transition-state theory on r2SCAN+rVV10 gives the reaction Ru(EtCp)(NC4H4) → C11H12NRu* + H* (by C-H scission; Ru(EtCp)(NC4H4) = (ethylcyclopentadienyl)(pyrrolyl)ruthenium) at a full inhibitor layer of butanethiol (bound by BuSH → C4H9S* + ½ H2; 5.7 per nm²), less one molecule per cell, on clean Ru(0001) surface (1.57 nm² supercell, gas pressure 10 Pa) (remark: not checked against measurements; an unconfirmed saddle; with estimated vibrations) a k_B T² d ln k/dT for the reaction from the adsorbed state at 250 °C of 1.02 eV, a log10 A (s⁻¹), reaction from the adsorbed state, 250 °C of 12.6, a lg(k/s⁻¹) for the reaction starting from the adsorbed state, 250 °C of 2.8, a log10 k_r (reverse reaction, k_r in s⁻¹) at 250 °C of 3.9 and a log10 of the reaction probability at 250 °C of -10.0.